[DFT-r2SCAN] tetragonal Pt6AlPb (I4/mmm, No. 139): magnetization M = 0.00 μ_B/atom
[r2SCAN+rVV10] monoclinic K2ZnZrSe3S (Pm, No. 6): volume per atom = 25.3 A^3/atom